Calculated properties

Hf6PtAl2 (space group P-62m) by r²SCAN → volume per atom 20.1 A^3/atom
MgCrF6 (space group R-3) by r²SCAN+U → computed E_g (direct) 1.22 eV
Li2MgBr4 (space group Cmmm) by Boltzmann equation in r²SCAN+rVV10 → mean fractional phonon linewidth at T = 300 K from r²SCAN Boltzmann transport calculations 12.80 %
CuAl3Sb2Se2 (space group P-4m2), (001) face by r²SCAN → ionization potential 5.48 eV
cubic spinel zinc thioaluminate by rev-vdW-DF2 → mass density 3.25 g cm⁻³, energy relative to competing phases -39 meV/atom; vs experimental value: density 3.306 g/cm³ (spinel, X-ray density)
Zn4SeS3 (space group R3m) by derived from AMSET without the carriers' screening of phonons (r²SCAN's bands fitted to HSE06's, with spin-orbit coupling), and from the phonons' Boltzmann equation (r²SCAN+rVV10) → peak p-type ZT at 600 K with the lattice thermal conductivity scaled from 300 K 0.023
C14 Laves phase ScTc2 (space group P6_3/mmc) by r²SCAN → magnetization M 0.00 μB/atom
antiperovskite Ti3InN by r²SCAN+rVV10 → formation energy -1.01 eV atom⁻¹
Sc2FeAl4Si2 (space group I4/mmm) by r²SCAN → maximum local magnetic moment 1.10 Bohr magnetons, net magnetization 0.00 T, absolute spin polarisation at the Fermi level 0.00 %, magnetic energy difference ΔE = E_other − E_FM (lowest-energy other order) -57 meV per magnetic atom
Mg7In5 (space group C2/m) by r²SCAN with the coupling to phonons → electronic heat capacity coefficient calculated with r2SCAN, after any correction for spin-orbit interaction 17.03 mJ/(mol K²)
γ-selenium dioxide by r²SCAN+rVV10 → formation energy -0.75 eV atom⁻¹; vs experimental value: SeO2 (P42/mbc): formation enthalpy -236.1 kJ/mol (298 K)
LaMg6In6 (space group Immm), (101) face by r²SCAN → surface energy 0.66 J m⁻²
Zr2TiN3 (space group Immm) by r²SCAN → magnetization M 0.00 μB/atom
MgIn5O8 (space group F-43m) by r²SCAN → magnetization M 0.00 μB/atom
Ru2GeP (space group P2_1/c) by r²SCAN → mass density 9.06 g cm⁻³, energy relative to competing phases -7 meV/atom, cohesive energy 5.44 eV atom⁻¹, electronic DOS g(E_F) 0.29 per eV per atom
HgZnSeS (space group R3m), (11-20) face by r²SCAN+rVV10 → ionization potential 5.89 eV